Simulation summary

Task: estimate the transition-state theory on optB88-vdW//r2SCAN+rVV10 result for H2 adsorbed on amorphous HfO2 with 6.7 OH per nm², carrying the product of O-H* + CoCp2 → O-Co(C5H5)* + CpH (1.19 nm² cell) (remark: not checked against measurements; one patch of a glass that a learned potential made; the precursor's own reaction is doubtful; the reference surface relaxed to a lower form).
Answer: log10 k$_{des}$ (k$_{des}$ in s⁻¹) for desorption of the intact molecule at 150 °C 12.5, log10 k$_{des}$ (k$_{des}$ in s⁻¹) for desorption of the intact molecule at 250 °C 12.6, log10 k$_{des}$ (k$_{des}$ in s⁻¹) for desorption of the intact molecule at 350 °C 12.5 and log10 k$_{des}$ (k$_{des}$ in s⁻¹) for desorption of the intact molecule at 450 °C 12.5

Task: estimate the transition-state theory on optB88-vdW//r2SCAN+rVV10 result for the reaction O-H* + Mo(C6H6)2 → O-Mo(C6H6)(C6H6·H)* on TiN(111) with a full monolayer of O at the next-layer N lattice sites and 1/3 ML H bonded to O (0.93 nm² cell, gas at 10 Pa) (remark: r2SCAN+rVV10 missed its lab check on sticking probabilities; a lower path may exist; a structure isn't fully relaxed; the path was followed in a higher electronic state; the product can fall back, so it assumes a further step that takes 1 s; with estimated vibrations).
Answer: log10 of the net turnover frequency in s⁻¹ at 150 °C, neglecting competing reactions -12.2, log10 of the net turnover frequency in s⁻¹ at 250 °C, neglecting competing reactions -12.1, log10 of the net turnover frequency in s⁻¹ at 350 °C, neglecting competing reactions -12.1 and log10 of the net turnover frequency in s⁻¹ at 450 °C, neglecting competing reactions -12.1

Q: What does r2SCAN+rVV10 give for the reaction SiH2(NEt2)2 → SiH(NEt2)2* + H* (SiH2(NEt2)2 = bis(diethylamino)silane) at a full inhibitor layer of butanethiol (bound by BuSH → C4H9S* + ½ H2; 5.7 per nm²) on bare Ru(0001) (1.57 nm² cell) (remark: not checked against measurements; a surface atom is drawn up, over an unknown barrier; from a constrained structure, not a true saddle; the inhibitors move aside, over an unknown barrier)?
A: The ΔE$_{TS}$ (vs. separated reactants) is 5.34 eV and the surface reaction barrier starting from the adsorbed state is 5.94 eV.

Task: estimate the transition-state theory on rev-vdW-DF2//r2SCAN+rVV10 result for the reaction Hf(NMe2)4 → C8H23HfN4* + H* (by C-H scission; Hf(NMe2)4 = tetrakis(dimethylamido)hafnium) at a full inhibitor layer of CF3C2H4SH (bound by CF3C2H4SH → C3H4SF3* + ½ H2; 6.1 per nm²) on pristine W(110) (1.48 nm² cell, gas at 10 Pa) (remark: not checked against measurements; from a constrained structure, not a true saddle; the final products' energy is unknown; with estimated vibrations).
Answer: log10 of the net turnover frequency in s⁻¹ at 150 °C, neglecting competing reactions -98.9, log10 of the net turnover frequency in s⁻¹ at 250 °C, neglecting competing reactions -81.3 and log10 of the net turnover frequency in s⁻¹ at 350 °C, neglecting competing reactions -69.3

Q: What does transition-state theory on optB88-vdW//r2SCAN+rVV10 give for the reaction O-H* + Y(MeCp)3 → O-Y(MeCp)2* + MeCpH (Y(MeCp)3 = tris(methylcyclopentadienyl)yttrium) at a full inhibitor layer of (dimethylamino)trimethylsilane (bound by SiMe3(NMe2) + H* → SiC3H9* + C2H7N; 2.8 per nm²), less one molecule per cell, on amorphous SiO$_2$ surface with an OH density of 4.1 nm⁻² (1.45 nm² cell, gas at 10 Pa) (remark: not checked against measurements; one patch of a glass that a learned potential made; the slab has a lower form; with estimated vibrations)?
A: The activation energy for reaction out of the adsorbed state from the Arrhenius equation at 250 °C is 0.74 eV, the log10(k/s⁻¹) from the adsorbed state at 250 °C is 4.0, the lg(k$_{rev}$/s⁻¹), T = 250 °C is 5.5 and the log10 of the probability of reaction per gas-surface collision at 250 °C is -3.1.

Q: What does transition-state theory on rev-vdW-DF2//r2SCAN+rVV10 give for the reaction [C4H9S]* + MoCl5 → Cl* + [C4H9S]MoCl4 at a full inhibitor layer of butanethiol (bound by BuSH → C4H9S* + ½ H2; 5.9 per nm²) on pristine Cu(100) (1.01 nm² cell, gas at 10 Pa) (remark: not checked against measurements; a lower path may exist; an inhibitor lifts off the surface, over an unknown barrier; each molecule is taken to wait as the bound ion; from a constrained structure, not a true saddle; includes a rearrangement of the surface; other bonds change too; the top may be a constrained point on the way into the layer; with estimated vibrations)?
A: The lg(k$_{rev}$/s⁻¹), T = 400 °C is 3.9 and the log10 of the probability of reaction per gas-surface collision at 400 °C is -12.5.

Task: estimate the r2SCAN+rVV10 result for the reaction O-H* + MoO2Cl2 → O-MoO2Cl* + HCl on Si-OH/Ge-H-terminated Si$_{0.5}$Ge$_{0.5}$(100), every dimer having OH on its Si and H on its Ge, on alternate sides of the row (1.22 nm² cell) (remark: not checked against measurements; one random arrangement of the alloy).
Answer: reaction energy to the adsorbed products, relative to the separated reactants -0.51 eV, overall energy change of reaction from isolated reactants to isolated products -0.38 eV and desorption energy of the gaseous by-product 0.13 eV

Q: What does rev-vdW-DF2//r2SCAN+rVV10 give for the reaction MoCl5 → MoCl4* + Cl* at a full inhibitor layer of butanethiol (bound by BuSH → C4H9S* + ½ H2; 6.5 per nm²), less one molecule per cell, on pristine (110) surface of NiAl (0.92 nm² cell) (remark: not checked against measurements; from a constrained structure, not a true saddle; the inhibitors move aside, over an unknown barrier; the reference layer relaxed to a lower form; the top may be a constrained point on the way into the layer)?
A: The ΔE$_{TS}$ (vs. separated reactants) is 0.88 eV.

Task: estimate the r2SCAN+rVV10 result for the reaction Ru(C5H5)Et(CO)2* + H2 → RuH(C5H5)(CO)2* + C2H6 on amorphous Si3N4 with 4.3 NH2 and 4.3 NH per nm², carrying the product of RuCpEt(CO)2 → RuC9H10O2* (with new covalent bonds) (1.16 nm² cell) (remark: not checked against measurements; a higher saddle may lie on the way; an approximate top, which may be no true saddle; its edge-sharing tetrahedra may be unusually reactive; one patch of a glass that a learned potential made; the adsorbed and transition states count from slightly different forms of the surface; the reference surface relaxed to a lower form; the slab has a lower form).
Answer: surface reaction barrier starting from the adsorbed state 1.87 eV

Q: What does transition-state theory on rev-vdW-DF2//r2SCAN+rVV10 give for the reaction Ru(tmm)(CO)3 → C7H5O3Ru* + H* (by C-H scission, and then H2O leaves to the gas; Ru(tmm)(CO)3 = tricarbonyl(trimethylenemethane)ruthenium) at a full inhibitor layer of butylphosphonic acid (bound by BuPO3H2 → PC4H10O3* + H*; 2.8 per nm²), less one molecule per cell, on Co native oxide surface model: wurtzite CoO(0001), 5.7 OH/nm², all bridging (1.40 nm² cell, gas at 10 Pa) (remark: not checked against measurements; from a constrained structure, not a true saddle; the highest top is that of the by-product's leaving; the true top may be higher; this method nearly closes the oxide's gap; with estimated vibrations)?
A: The log10(k/s⁻¹) from the adsorbed state at 250 °C is -5.6.

Task: estimate the rev-vdW-DF2//r2SCAN+rVV10 result for the reaction O-H* + MoCl5 → O-MoCl4* + HCl at a full inhibitor layer of trimethoxy(phenyl)silane (bound by SiPh(OMe)3 + H* → SiC8H11O2* + CH4O; 1.8 per nm²) on amorphous Al$_2$O$_3$ surface with an OH density of 7.2 nm⁻² (1.11 nm² cell) (remark: not checked against measurements; one patch of a glass that a learned potential made; the slab has a lower form).
Answer: ΔE$_{TS}$ (vs. separated reactants) 0.46 eV, surface reaction barrier starting from the adsorbed state 1.25 eV, transition-state destabilization by the inhibitor (positive if raised), inhibited minus uninhibited surface at their respective best sites 1.47 eV, reaction energy to the adsorbed products, relative to the separated reactants 0.00 eV and overall energy change of reaction from isolated reactants to isolated products -0.05 eV

Q: What does transition-state theory on rev-vdW-DF2//r2SCAN+rVV10 give for the reaction Si-H* + Hf(MeCp)2Me(OMe) → Si-Hf(MeCp)2(OMe)* + CH4 (Hf(MeCp)2Me(OMe) = methoxo(methyl)bis(methylcyclopentadienyl)hafnium) on H-passivated Si(110) with a single H bonded to every outermost Si atom (1.25 nm² cell, gas at 10 Pa) (remark: this method missed its lab check on sticking probabilities)?
A: The log10 of the net turnover frequency in s⁻¹ at 150 °C, neglecting competing reactions is -13.4, the log10 of the net turnover frequency in s⁻¹ at 250 °C, neglecting competing reactions is -11.3, the log10 of the net turnover frequency in s⁻¹ at 350 °C, neglecting competing reactions is -9.9 and the log10 of the net turnover frequency in s⁻¹ at 450 °C, neglecting competing reactions is -8.8.

Q: What does transition-state theory on r2SCAN+rVV10 give for the reaction [C5H4N]* + HfCl4 → Cl* + [C5H4N]HfCl3* at a full inhibitor layer of pyridine (bound by pyridine → C5H4N* + ½ H2; 5.2 per nm²) on distorted cubic TaN(100), bare (1.54 nm² cell, gas at 10 Pa) (remark: not checked against measurements; from a constrained structure, not a true saddle; its electronic state is in doubt; the final products' energy is unknown; the ideal slab's distortion is peculiar to this cell; the reference layer relaxed to a lower form; with estimated vibrations)?
A: The log10 of the net turnover frequency in s⁻¹ at 150 °C, neglecting competing reactions is -44.7, the log10 of the net turnover frequency in s⁻¹ at 250 °C, neglecting competing reactions is -36.4 and the log10 of the net turnover frequency in s⁻¹ at 350 °C, neglecting competing reactions is -30.7.

Q: What does transition-state theory on r2SCAN+rVV10 give for Si2H6 adsorbed on H-terminated Ge(100)-(2×1), one H per surface dimer atom (1.28 nm² cell, gas at 10 Pa) (remark: not checked against measurements)?
A: The log10(equilibrium coverage) of the molecularly adsorbed species at 250 °C, as a fraction of sites and with reactions neglected is -8.5.